{"formula": "NaTl2Cr3F12", "sg": "C2/m", "xc": "r2SCAN+U", "ΔH_f [eV atom⁻¹]": -2.84}
{"formula": "CuCmO2", "sg": "R-3m", "xc": "r2SCAN", "ΔH_f [eV atom⁻¹]": -2.35}